When TlUS3 (space group Pnma) is calculated with r²SCAN+rVV10, the calculated density is 6.70 g/cm3 and the energy of cohesion is 4.72 eV atom⁻¹.

When Li2NiCl4 (space group Cmmm) is calculated with r²SCAN+U, the enthalpy of formation is -1.62 eV atom⁻¹.

When Li2CaI4 (space group I-4) is calculated with r²SCAN+rVV10, the calculated density is 3.44 g/cm3, the energy relative to competing phases is 104 meV atom⁻¹ and the energy of cohesion is 3.08 eV atom⁻¹.

When NaV2O4 (space group P2/c) is calculated with r²SCAN+rVV10 (remark: the magnetic order is undecided), the largest atomic magnetic moment is 1.17 μ_B, the magnetization is 0.43 T, the abs((N_↑ − N_↓)/(N_↑ + N_↓)) at E_F is 100 % and the E(lowest non-FM order) − E(FM) is 0.0 meV per magnetic atom.

When Mg7Fe3O10 (space group P4/mmm) is calculated with r²SCAN+U, the enthalpy of formation is -2.55 eV atom⁻¹.

We ran HSE06 on lead chloride (space group Fm-3m) and found that its total magnetic moment per atom is 0.00 μB/atom.

We ran r²SCAN+U on iron phosphate (space group P-1) and found that its calculated density is 3.21 g/cm3 and its energy relative to competing phases is -26 meV atom⁻¹. When FePO4 (α, trigonal, P3121) is measured, the density is 3.02 g/cm³.

When AgMg2AlS4 (space group I-4) is calculated with r2SCAN, the enthalpy of formation is -1.27 eV atom⁻¹.

We ran r²SCAN+U on spinel LiV2O4 and found that its calculated density is 4.09 g/cm3.

We ran r²SCAN0 on AlO(OH) (space group Pmn21) and found that its enthalpy of formation is -2.53 eV atom⁻¹. Experimentally, Al2O3(H2O) (phase not stated) has a formation enthalpy of -1970.7 kJ/mol, or -2.5531 eV/atom (298 K).

We ran r²SCAN+U on AuV2F3 (space group I4/mmm) and found that its total magnetic moment per atom is 0.00 μB/atom.

When Mn2RhTiO6 (space group P1) is calculated with r²SCAN+U, the enthalpy of formation is -2.12 eV atom⁻¹.

When Zr10Sb7 (space group P-31m) is calculated with r2SCAN, the total magnetic moment per atom is 0.00 μB/atom.

When UOF2 (space group Cmcm) is calculated with r²SCAN+rVV10 (remark: the magnetic order is undecided), the largest atomic magnetic moment is 1.62 μ_B, the magnetization is 0.48 T and the E(lowest non-FM order) − E(FM) is 1 meV per magnetic atom.

When niobium oxytriiodide (space group P-42_1m) is calculated with r²SCAN+rVV10, the V/N is 31.2 Å^3/atom.

When Ba5H8Cl2 (space group R3m) is calculated with r²SCAN+rVV10, the V/N is 20.5 Å^3/atom.